| compound | space group | system | method | result |
|---|---|---|---|---|
| ordered Hf$_{0.75}$Ti$_{0.25}$N | Cmmm | neutral nitrogen-site vacancy ($\mathrm{V_{N}}$) (next to 4 Hf and 2 Ti), 32-atom simulation cell | r2SCAN | density of states N(E) averaged over approximately E$_F$ ± 0.4 eV 0.360 states/eV per atom |
| ZrMoSe$_3$Te | P3m1 | chlorine on the selenium site ($\mathrm{Cl_{Se}}$) (site 2 of 3), site fraction 1/12 | rVV10 | density of states N(E) averaged over approximately E$_F$ ± 0.4 eV 0.651 states/eV per atom |
| TiCu$_5$In$_2$ | P4/mmm | neutral copper-site vacancy ($\mathrm{V_{Cu}}$) (8-fold site), 32-atom simulation cell | optPBE-vdW | density of states N(E) averaged over approximately E$_F$ ± 0.4 eV 0.450 states/eV per atom |
| Sr$_2$Pd$_3$ZnAl$_2$Ga$_2$ | I2$_1$2$_1$2$_1$ | - | r2SCAN+SOC | density of states N(E) averaged over approximately E$_F$ ± 0.4 eV 0.500 states/eV per atom |
| ScMo$_2$Al$_3$In | Fmm2 | - | PBEsol | density of states N(E) averaged over approximately E$_F$ ± 0.4 eV 0.507 states/eV per atom; isotropic shear modulus μ (Hill approximation) 81.82 GPa; aggregate Young's modulus Y (VRH) 205.0 GPa; highest Γ-point phonon frequency of the simulation cell 385.8 cm^-1; E$_{mix}$ (ref. ScMo$_2$Al$_4$ and ScMo$_2$In$_4$, both I4/mmm) 15.58 meV/atom; ν$_{VRH}$ 0.253 |
| ScHf$_4$In$_5$ | P4/mmm | neutral indium antisite on the scandium site ($\mathrm{In_{Sc}}$), 40-atom simulation cell | r2SCAN | density of states N(E) averaged over approximately E$_F$ ± 0.4 eV 0.561 states/eV per atom |
| molybdenum diphosphide | Cmc2$_1$ | - | PBEsol | density of states N(E) averaged over approximately E$_F$ ± 0.4 eV 0.178 states/eV per atom |
| TiMo2SiC4 | P3m1 | neutral O interstitial, 32-atom cell | PBEsol | density of states N(E) averaged over approximately E$_F$ ± 0.4 eV 0.281 states/eV per atom |